Compound; System; Theory; Remark; Result
methylated amorphous SiO2 (a model of SiOCH), with 2.8 Si-CH3 and 1.4 OH per nm²; reaction O-H* + AlCl3 → O-AlCl2* + HCl, 1.45 nm² cell, gas at 10 Pa; transition-state theory on HSE06-D3(BJ)//r2SCAN+rVV10; "r2SCAN+rVV10 missed its lab check on sticking probabilities; a lower path may exist; one patch of a glass that a learned potential made; the slab may have a lower form"; "common logarithm of the net per-site reaction rate in s⁻¹ at 150 °C, competition from other reactions ignored 3.4; common logarithm of the net per-site reaction rate in s⁻¹ at 250 °C, competition from other reactions ignored 4.3; common logarithm of the net per-site reaction rate in s⁻¹ at 350 °C, competition from other reactions ignored 4.2; common logarithm of the net per-site reaction rate in s⁻¹ at 450 °C, competition from other reactions ignored 4.1"
amorphous Si3N4 with 4.3 NH2 and 4.3 NH per nm²; "reaction [CHO2]* + Mo(CO)6 → [CHO2]Mo(CO)5* + CO at a full inhibitor layer of HCOOH (bound by HCOOH + NH2* → CHO2* + NH3; 4.3 per nm²), less one molecule per cell,, 1.16 nm² cell, gas at 10 Pa"; transition-state theory on rev-vdW-DF2//r2SCAN+rVV10; "not checked against measurements; its edge-sharing tetrahedra may be unusually reactive; one patch of a glass that a learned potential made; the slab has a lower form; with estimated vibrations"; "common logarithm of the net per-site reaction rate in s⁻¹ at 150 °C, competition from other reactions ignored -8.8; common logarithm of the net per-site reaction rate in s⁻¹ at 250 °C, competition from other reactions ignored -7.0; common logarithm of the net per-site reaction rate in s⁻¹ at 350 °C, competition from other reactions ignored -5.7"
bare W(110); "reaction Mo(cht)(CO)3 → C10H7MoO3* + H* (by C-H scission; Mo(cht)(CO)3 = tricarbonyl(cycloheptatriene)molybdenum) at a full inhibitor layer of acetylacetone (enol) (bound by Hacac → C5H7O2* + ½ H2; 2.7 per nm²), 1.48 nm² cell, gas at 10 Pa"; transition-state theory on r2SCAN+rVV10; "not checked against measurements; a product has no bond to the surface, and might desorb; with estimated vibrations"; "common logarithm of the net per-site reaction rate in s⁻¹ at 150 °C, competition from other reactions ignored -28.5; common logarithm of the net per-site reaction rate in s⁻¹ at 250 °C, competition from other reactions ignored -23.9; common logarithm of the net per-site reaction rate in s⁻¹ at 350 °C, competition from other reactions ignored -20.8"
bare ruthenium(0001); "reaction [C5H14NSi]* + HfCp2Cl2 → Cl* + [C5H14NSi]Hf(C5H5)2Cl* (HfCp2Cl2 = dichlorobis(cyclopentadienyl)hafnium) at a full inhibitor layer of (dimethylamino)trimethylsilane (bound by SiMe3(NMe2) → SiC5H14N* + ½ H2; 1.9 per nm²), at a gas pressure of 10 Pa, in a 1.57 nm² simulation cell"; transition-state theory on optB88-vdW//r2SCAN+rVV10; "not checked against measurements; an unconfirmed saddle; the product can fall back, so it assumes a further step that takes 1 s; with estimated vibrations"; "common logarithm of the net per-site reaction rate in s⁻¹ at 150 °C, competition from other reactions ignored -12.7; common logarithm of the net per-site reaction rate in s⁻¹ at 250 °C, competition from other reactions ignored -13.0; common logarithm of the net per-site reaction rate in s⁻¹ at 350 °C, competition from other reactions ignored -13.2"